Simulation summary

We ran hybrid DFT (HSE06) on the XPS P 2p3/2 signal of chalcopyrite magnesium silicon diphosphide (I-42d) and found that its core-level binding energy referenced to the VBM is 127.49 eV. When the XPS O 1s signal of anticotunnite dilithium oxide is calculated with hybrid DFT (HSE06), the core-level binding energy referenced to the VBM is 526.56 eV. We ran hybrid DFT (HSE06) on the XPS B 1s signal of Nd(HF)(BF4)2F (P21/m) and found that its core-level binding energy referenced to the VBM is 189.27 eV. We ran DFT (r2SCAN) on the P 2p core level of FePO4 (Cmcm) (reference: CoP, in space group 62) and found that its core-level binding energy referenced to the VBM is 130.91 eV, its core-level binding energy shift is 1.41 eV, its initial-state contribution to the core-level shift is -0.78 eV and its screening contribution to ΔEB is 2.18 eV. We ran hybrid DFT (HSE06) on the XPS P 2p3/2 signal of Ga8As7P (F-43m) and found that its core-level binding energy referenced to the VBM is 128.36 eV. When the Bi 4f7/2 core level of BiScUO6 (P-31c) is calculated with hybrid DFT (HSE06), the core-level binding energy referenced to the VBM is 155.81 eV. When the XPS Ba 3d5/2 signal of BaMg2Sb2 (P-3m1) is calculated with hybrid DFT (HSE06), the core-level binding energy referenced to the VBM is 775.84 eV. When the XPS Cd 3d signal of CdInPS (R3m) (reference: cadmium, in space group 194) is calculated with DFT (r2SCAN), the core-level binding energy referenced to the VBM is 404.48 eV, the core-level binding energy shift is -0.72 eV, the initial-state contribution to the core-level shift is -1.68 eV and the screening contribution to ΔEB is 0.96 eV.